formula; symmetry; case; theory; ionization energy [eV]
Ag2Ga2STe3; C2; (110) surface plane, top layer Ag, then Te, from the bulk band edges; HSE06 hybrid DFT; 5.52